Computed values

- the aqueous cleavage of the Si-N bond of Si(OH)3-NHSi(CH3)3 (a cluster model of SiCN) by water (helped by H3PO4), 3 further explicit waters, etchant at 1 mol/L, associative path: PBE0-D3(BJ)/SMD//B3LYP-D4 (remark: this method missed its lab check) relative Gibbs energy of the pre-reactive complex (25 °C, separated reactants as zero) -14.3 kJ/mol, ΔG‡(TS1) vs. separated reactants (Si–O formation, 25 °C) 27.8 kJ/mol, relative free energy ΔG of the adduct IM1 at 25 °C (separated reactants taken as zero) 21.2 kJ/mol, Gibbs free energy of the second intermediate (adduct) relative to the separated reactants at 25 °C 14.8 kJ/mol, free energy of the third transition state (Si-N bond breaking) with respect to the isolated reactants at 25 °C 29.5 kJ/mol, Gibbs free energy change from the separated reactants to the product complex at 25 °C -67.3 kJ/mol